Simulation summary

Q: What does r2SCAN meta-GGA give for ZrNiB$_{4}$ [Cmmm]?
A: The unsigned quadrupole coupling constant (QCC) of Ni is 13.0 MHz and the highest Ni NQR frequency is 6.54 MHz.